Computed values

Pt (platinum) [#225], interstitial S (S_i), p(H2S) = p(H2) = 1 bar, assuming no compound formation by r2SCAN+rVV10 on rescaled r2SCAN geometries (remark: not checked against measurements; run without spin, though r2SCAN would give the crystal moments; the small cell strains the interstitial, raising its energy) => log10 of the sulfur solubility (atoms per host atom) at 100 °C -38.0, log10 of the sulfur solubility (atoms per host atom) at 400 °C -22.3, log10 of the sulfur solubility (atoms per host atom) at 800 °C -14.8
a-GeSe2, one CH4 molecule by r2SCAN on r2SCAN+rVV10 geometries (remark: not checked against measurements; a learned potential made the glass; in some cells the gas only turns or shifts at the saddle, or the barrier is only a lower bound for its path, or a lower path may be missing) => median percolation barrier for permeation through 5 glass cells, each measured from the free gas 1.10 eV
hydroxylated α-Al2O3(0001), with 15.3 bridging OH per nm², band of the antisymmetric Al-C stretch of CH3 bonded to Al (one mode per cell) at the reacting site after the step O-SiMe3* + AlMe3 → O-AlMe2* + SiMe4 (earlier: SiMe3(NMe2) binds at O-H and loses NMe2 as HNMe2), 1.4 nm² cell by rev-vdW-DF2 (remark: such values missed their lab check in r2SCAN+rVV10; the product may have lower forms; less sure, as it couples to atoms that were held) => wave number (harmonic) 579 1/cm
bixbyite In2O3 [Ia-3], Hg on In's site, on the In site with 6 O neighbours at a mean 2.19 Å, net spin 0 μB at charge +1 and 1 μB at charge 0 by DD-r2SCAN (remark: a lower electronic state was found; from an extrapolated curve; such barriers missed their lab check, and real ones can be far lower) => classical activation energy for electron capture at charge +1, from the CC diagram 0.28 eV
homogeneous gas reaction in which RhCl3 oxidatively adds HF to afford RhHCl3F by PW6B95-D3(BJ)//ωB97X-D3(BJ) (remark: the same calculation in ωB97M-V missed its lab check on activation energies; a ground state's spin is unsure; part of the path wasn't followed, so the barrier may be higher) => enthalpic barrier at 298 K from infinitely separated reactants along the triplet reaction path 161.5 kJ/mol
titanium aluminum nitride TiAlN2 [#141], migration of the He interstitial, highest TS for 3D diffusion, He coordination: 1 Al + 1 N, off-lattice host Al by r²SCAN => Bader charge on He -0.11 e, V_Bader(He) 3.4 Å³
rutile tin(IV) oxide [#136], complex formed by substitutional Al on the Sn site and substitutional Al on the Sn site (AlSn–AlSn), charge 0, spin 1, about C1 symmetry, nucleus: O with 1 Al at 2.11 Å and 2 Sn at 2.23 to 2.26 Å, 2.78 Å from the atom with the most spin by r2SCAN on HSE06 geometries (remark: in a test radical the isotropic part was over 25% off the all-electron value) => Fermi contact hyperfine coupling a_iso of ¹⁷O -45.6 MHz, anisotropic ¹⁷O hyperfine coupling constant b (A∥ = a + 2b) -53.9 MHz
formation of atomic silicon and hexafluoroacetylacetonate from SiOC(CF3)(CHC(CF3)(O)) on Ir(100) (all species adsorbed), hfac: hexafluoroacetylacetonate by rev-vdW-DF2 => O–Si distance in the transition state, breaking bond 1.98 Å, magnitude of the TS imaginary frequency with the slab atoms held fixed 28 1/cm, net atomic Bader charges summed over the adsorbate in the transition state 0.02 e, E_ZPE(TS) − E_ZPE(IS) -0.04 eV
4H-carborundum, substitutional Cu on the Si site (CuSi), 4H, hexagonal Si site, charge state -2, 1 unpaired electron, defect concentration 1×10²⁰ cm⁻³, free-carrier scattering neglected by PBEsol (partly with r2SCAN force constants) + T-matrix and Boltzmann transport (remark: the same calculation in r2SCAN missed its lab check on dopants that give free carriers; leaves out scattering by the defect's spin or reorientation; rough, as its electronic state depends on the k-points; sensitive to a small gap between the defect's levels) => avg. phonon-defect scattering rate (ΔM only, f = 2 THz) 0.15 ns⁻¹, avg. phonon-defect scattering rate (ΔM only, f = 3 THz) 0.91 ns⁻¹, avg. phonon-defect scattering rate (ΔM only, f = 4 THz) 4.0 ns⁻¹, avg. phonon-defect scattering rate (ΔM only, f = 6 THz) 66 ns⁻¹, avg. phonon-defect scattering rate (ΔM only, f = 8 THz) 93 ns⁻¹, avg. phonon-defect scattering rate (ΔM only, f = 12 THz) 46 ns⁻¹
a 4-layer stack of BN in Ab Ba Ab Ba stacking, sites lettered from the bottom, anions in capitals by optB86b-vdW (remark: not checked against measurements; this method probably binds layers somewhat too strongly) => interlayer binding energy per van der Waals gap 25.18 meV Å⁻²
HfO2 [Pca21], F on O's site next to Ti on Hf's site, charge +2, spin 1/2, on the O site with 3 Hf at a mean 2.10 Å, about C1 symmetry, nucleus: O with 1 Ti at 1.88 Å and 2 Hf at 2.26 to 2.51 Å, 2.23 Å from the atom with the most spin by r2SCAN on HSE06 geometries (remark: the electron may be partly the host's own) => ¹⁷O CQ -5.19 MHz, atomic spin population (Voronoi partitioning) 0.383 electrons
alpha-quartz silicon(IV) oxide [#154], complex formed by substitutional Ge on the Si site and a vacancy on the O sublattice (GeSi–VO), net magnetization 1 μB (q = +1), 0 μB (q = 0), metastable geometry for q = 0 by HSE06 (remark: one charge is never the lowest (negative U)) => (+/0) donor level above the valence band 3.45 eV, (+/0) donor level below the conduction band 4.37 eV
diffusion of subsurface O toward the Rh(111) surface, 8 O* per cell, areal density 14.2 nm⁻², weakest-binding O emerging from its minimum-energy site ≤ 2.15 Å deep to its minimum-energy surface site, other O* staying adsorbed by BEEF-vdW + harmonic transition-state theory on rescaled rev-vdW-DF2 geometries and vibrations (remark: not checked against measurements; the saddle leads to a state with a displaced host atom) => log₁₀ k (T = 200 °C, k in s⁻¹) 2.9, log₁₀ k (T = 300 °C, k in s⁻¹) 4.7, log₁₀ k (T = 400 °C, k in s⁻¹) 6.1
clean β-Ga2O3(010) surface, S atom (in SH; bonded to H, and to 2 Ga of the surface) of reacted H2S (split into SH (on Ga) and H (on O)), adsorbed at an areal density of 0.73/nm² by HSE06 ΔSCF on r2SCAN+rVV10 geometries (remark: not checked against measurements; the surface is metastable, as it has a lower form; other products may be lower) => S 2p3/2 chemical shift referenced to the sulfur atom bonded to 2 H in the free H2S molecule -1.20 eV
amorphous indium gallium zinc oxide with an atomic ratio of In:Ga:Zn = 3:1:1, In atom (bonded to 6 O at 2.11 to 2.30 Å), undefected host, quenched structure no. 7 by HSE06 on r2SCAN geometries (remark: such values missed their lab check, which had only other elements; a learned potential made the glass) => ¹¹⁵In quadrupolar coupling constant C_Q 192 MHz
Ni3Si (trinickel silicide) [#221], migration of the Li interstitial by RPBE on r2SCAN geometries (remark: not checked against measurements) => migration barrier within the (001) plane 0.22 eV, Em (3D) 0.56 eV, transition-state solution energy of Li, highest saddle, vs. elemental bulk Li 3.44 eV